Calculated properties

## K2Sb4O11 in C2/m
r2SCANh results
ε_s: 14

## GaSiO3 in I4_1/a
r2SCANh results
ε_s: 6

## γ-Ca2SiO4 in Pnma
hybrid DFT (HSE06) results
ε_s: 8

## GaCsS2-mC16
DFT (r2SCAN) results
ε_s: 8